Task: estimate the PET-OMat-S+D3(BJ) (machine-learned potential) result for Ti2Si5C7 (R3m).
Answer: C44 52.92 GPa, ν_H 0.285, polycrystalline longitudinal sound velocity 9.732 km s⁻¹, transverse elastic wave velocity in the polycrystal 5.332 km s⁻¹ and θ_D from the mean sound velocity 795.2 K

Q: What does PBEsol give for ordered Mg₀.₂Zn₀.₈O (I4/m, tetragonal)?
A: The C33 is 258.1 GPa, the C44 is 95.29 GPa, the ν_H is 0.312, the polycrystalline longitudinal sound velocity is 6.710 km s⁻¹, the transverse elastic wave velocity in the polycrystal is 3.508 km s⁻¹ and the θ_D from the mean sound velocity is 549.1 K.

Task: estimate the r²SCAN result for Ni₅Nb (F-43m, cubic) (at 6 GPa) (remark: without LO-TO splitting).
Answer: ω_max(Γ) 474 cm^-1

Q: What does PBEsol give for ZnLiKTe₂ (I-4m2, tetragonal)?
A: The electron band mass is 0.16 m_0.